Calculated properties

At the r2SCAN+rVV10 level, Ca-doped polar orthorhombic Hf₀.₅Zr₀.₅O₂ (Pca2₁) with Ca on 6.25% of cation sites and charge-compensating vacancies on 3.12% of O sites (ε_biax = +2%, (001) film, one Hf₁₅Zr₁₅Ca₂O₆₂ SQS, monodomain, axes: 1 long, 3 along P (P = 0 in fluorite)) (remark: not checked against measurements) shows a C44 of 79 GPa, a C55 of 62 GPa and a C66 of 89 GPa.